Simulation summary

PBEsol predicts that AlGa2BN4 (P-42m, tetragonal) has an atomic volume of 10 Å³/atom.
Experiment gives PtTi3 (Pm-3n) a = 5.031 Å (A15). r2SCAN gives Cr3Si-type PtTi3 a unit-cell edge length a of 5.022 Å, a mass density of 8.880 g/cm^3, an average nearest-neighbor distance of 2.585 Å, a minimum first-shell distance around Pt of 2.807 Å and a first-shell Pt bond distance (max.) of 2.807 Å.
PBEsol predicts that LaPtAs (I41md) (-1.5% biaxial strain in the (110) plane) has a N(E) within ~0.2 eV of EF of 0.485 states/eV per atom, a strain energy of 6.322 meV/atom and an average in-plane stress (tensile positive) of -3.121 GPa.
r2SCAN+rVV10 predicts that Cd3Hg2Se5 (R3m) has an atomic volume of 29 Å³/atom.
r2SCAN predicts that Sn2Ni (Pnnm, orthorhombic) has an atomic volume of 21 Å³/atom.
r2SCAN predicts that In2K3Br5 (I4/mmm, tetragonal) has an electron effective mass m* of 0.36 m_0.
LDA predicts that AlGa2ScN4 (I-4, tetragonal) has a hole conductivity effective mass (directional harmonic mean) of 2.566 m_0.
r2SCAN gives Al2CS (P-4m2, tetragonal) (P = 6 GPa) a volumetric change of -4.363 %.
r2SCAN+SOC gives Pt5Ag (P4/mmm, tetragonal) an atomic volume of 16 Å³/atom.
r2SCAN gives AuLaS2 (R-3m, rhombohedral) a hole conductivity effective mass (directional harmonic mean) of 0.668 m_0.
PET-OMat-S (machine-learned potential) predicts that Mo2HfSi2C5 (R3m, rhombohedral) has a lowest zone-center optical phonon frequency (negative if imaginary) of 40.71 1/cm.
HSE06+D3(BJ) predicts that TiHf2Se4Te2 (P3m1, trigonal) has a formation energy per atom of -1.3 eV/atom.